Calculated properties

Compound; Space group; Case; Functional; Remark; Result; lab value
rhombohedral Sb2Te3; -; -; r2SCAN+rVV10; -; ΔHf -0.13 eV/atom; formation enthalpy -56.5 kJ/mol (rhombohedral, 298 K)
CuInSnS4; Imma; -; HSE06 with spin-orbit coupling; -; "DOS effective mass of electrons in the n region 0.62 mₑ; calculated difference between the lowest direct and fundamental band gaps (E_dir − Eg) 0.18 eV"; -
C3Ta2Tm2; C2/m; -; r2SCAN, from the optical spectrum; -; conduction-electron plasma energy 3.41 eV; -
SiSe; Cmc21; temperature: 300; Boltzmann equation in the hybrid HSE06+D3; -; "average lattice thermal conductivity at room temperature from the Boltzmann transport equation (HSE06) 11.50 W m-1 K-1; smallest eigenvalue of κ_lat (HSE06, phonon BTE, T = 300 K) 1.70 W m-1 K-1; κL,max/κL,min at room temperature (HSE06, BTE) 10.73; average phonon linewidth as a percentage of frequency at room temperature from a BTE calculation at the HSE06 level 1.19 %; off-diagonal fraction κOD/κL at room temperature from phonon Boltzmann transport at the HSE06 level 0.45 %"; -
AgCo4Sc5; P4/mmm; -; r2SCAN, quasi-harmonic to first order; -; "mean linear thermal expansion coefficient at room temperature from r2SCAN 11.4 10⁻⁶/K; mean αL (r²SCAN, 300–1000 K) 12.0 10⁻⁶/K; average Grüneisen parameter at room temperature (r2SCAN) 1.34; r2SCAN thermal pressure coefficient at room temperature 3.17 MPa/K"; -
Lu3S4; I4/mmm; -; the bands' velocities (r2SCAN, with PBEsol's spin-orbit correction); -; r²SCAN intraband plasma frequency with spin-orbit coupling correction, if any 3.97 eV; -
pyroxene-type BiGaO3; -; -; DD-r2SCANH with spin-orbit coupling; -; DD-r²SCANH Eg(min. direct) − Eg(fundamental) 0.07 eV; -
B4Mn3W; Pm; -; PBEsol; -; "average transport spin polarization P (phonon scattering only) -39 %; highest spin polarisation of the phonon-limited conductivity along any direction 52 %; magnitude of the mean phonon-limited current spin polarization 39 %; lowest principal resistivity ρ_min at room temperature (phonon scattering only) 24.01 uOhm cm"; -
Ba2Hg; I4/mmm; -; Eliashberg theory (on r2SCAN's linear response, with PBEsol's spin-orbit correction); -; "Sommerfeld coefficient γ (r2SCAN, SOC-corrected where applicable) 8.85 mJ/(mol K²); anisotropic Eliashberg Tc (r2SCAN, with any spin-orbit correction) 0.0 K; λ 0.36; superconducting transition temperature from isotropic Eliashberg theory 0.0 K; λ × mean-squared phonon energy from r2SCAN (SOC correction included, if any) 16 meV²; logarithmic moment ω_log of the Eliashberg spectral function at the r2SCAN level, after any spin-orbit correction 5.8 meV"; -
GaPtZn2; P63/mmc; -; the Boltzmann equation for a metal (r2SCAN, scaled by Ziman's formula, with PBEsol's spin-orbit correction); -; Ziman resistivity ρe-ph at T = 77 K (r²SCAN plus SOC correction, if any) 2.84 uOhm cm; -
AlIn2Sb3; I-4m2; -; r2SCAN+rVV10; -; ΔHf -0.21 eV/atom; -
LiO3Ta; Pnma; -; r2SCAN; -; "shear modulus G 77 GPa; tensile modulus 179 GPa"; "LiO3Ta (R3c): Young's modulus 200 GPa (approximate value); LiO3Ta (trigonal, R3c): shear modulus 92.02 GPa (298 K, Hill average of measured adiabatic single-crystal elastic constants)"
Sc2SnTe4; C2/m; -; r2SCAN+rVV10; -; "density ρ 5.37 g/cm³; E_compound − E_competing phases 44 meV atom⁻¹; cohesive energy Ec 4.20 eV/atom"; -
Ba3N8O6P6; P-3; -; HSE06; -; total magnetic moment per atom 0.00 μ_B/atom; -
SnYZr2; Cmcm; -; r2SCAN; -; "middle principal plasma frequency normalised by the highest 0.71; solar absorptance αs (flat surface) 46 %; visible light transmittance of a film 10 nm thick 23 %; localised surface plasmon Q factor (−ε1/ε2) for 633 nm light 0.00; reflectivity R(λ = 633 nm) 50 %; ΔR between polarizations at 633 nm 6 points"; -
Co4Sc5Zr; P4/mmm; -; r2SCAN; -; "density ρ 5.33 g/cm³; E_compound − E_competing phases 35 meV atom⁻¹; cohesive energy Ec 4.70 eV/atom; D(EF) 0.49 per eV per atom"; -
CoDy2Ga6; Fm-3m; -; r2SCAN; -; V/N 17.5 Å³ per atom; -
CaMgS2; R-3m; -; strained cells' levels (r2SCAN, without spin-orbit coupling); -; deformation potential Ξ of the conduction band 3.9 eV; -
Pb2ZrTiO6; P4mm; -; r2SCAN with the gap of HSE06, with independent particles; -; "Im(ñ) of the film at 532 nm 0.00; film n at 532 nm 2.48"; -
BaGe2Pd; Cmcm; -; r2SCAN, harmonic; -; "r2SCAN frequency of the lowest optical mode at Γ (negative values denote imaginary frequencies) 74 1/cm; max. phonon frequency at q = 0 (r2SCAN, without NAC) 204 1/cm; DFT (r2SCAN) frequency of the lowest-lying period-doubling lattice mode (imaginary taken as negative) 38 1/cm; phonon ω_min (r2SCAN, negative if imaginary, else 0) 0 1/cm; maximum phonon frequency (r2SCAN) 207 1/cm; first moment of the normalized r2SCAN phonon density of states 114 1/cm"; -
Li2N2Zr; P-3m1; -; HSE06; -; calculated VBM–CBM gap 2.77 eV; -
AsSc2Te; R-3m; -; r2SCAN, from the optical spectrum; -; conduction-electron plasma energy 3.74 eV; -
Rh2Ag; P-3m1; -; r2SCAN; -; V/N 14.8 Å³ per atom; -
Li7O6Ta; P1; -; HSE06; -; "calculated direct gap Eg^dir 6.34 eV; calculated fundamental gap including spin–orbit effects 6.14 eV"; -
Cu3Si2Zr; C2/m; -; r2SCAN+rVV10; -; "density ρ 6.74 g/cm³; E_compound − E_competing phases 36 meV atom⁻¹; cohesive energy Ec 5.08 eV/atom; D(EF) 0.25 per eV per atom"; -
ReSc2Si2; C2/m; -; r2SCAN; -; V/N 17.6 Å³ per atom; -
B2O5Sr2; P21/c; gap: HSE06, wavelength: 589, thickness: 500; an independent-particle absorption spectrum (r2SCAN, shifted to HSE06's gap); -; "calculated offset of the absorption edge above Eg 0.72 eV; real part of the complex refractive index at 589 nm 1.65; Δn at 589 nm 0.072"; -
Al2Mg3Ni4 (0001) surface; P-3m1; -; r2SCAN; -; surface energy per unit area 0.91 J/m2; -
Sr5Ti2N6; C2/c; (110) surface; r2SCAN+rVV10; -; surface energy per unit area 1.11 J/m2; -
wurtzite CoO; P63mc; -; r2SCAN+U; -; "maximum local magnetic moment 2.46 μB; magnetization 0.00 T; energy gain of the FM state over the most stable alternative spin configuration -56 meV per magnetic atom"; CoO (NaCl type): ordered moment 3.8 μB (for Co, low temperature, type 2 structure, moment 11.5 deg from [001], neutron diffraction)
Au2GeNiO4; P2/m; temperature: 300; HSE06; without scattering by spins; "HSE06 BTE lattice thermal conductivity κL in the best-conducting direction at room temperature 27.96 W m-1 K-1; Tr(κL)/3 of the isotope-pure crystal at room temperature from the phonon Boltzmann equation with HSE06 20.75 W m-1 K-1; HSE06 lattice thermal conductivity in the a direction at room temperature from the phonon BTE 14.86 W m-1 K-1; κ_lat along the b axis at room temperature from the phonon Boltzmann equation in HSE06 18.76 W m-1 K-1; HSE06 κph(300 K) along the crystallographic c axis from the Peierls–Boltzmann equation 26.64 W m-1 K-1"; -
Bi2MgSr; I4/mmm; -; r2SCAN; -; "shear modulus G 24 GPa; tensile modulus 59 GPa"; -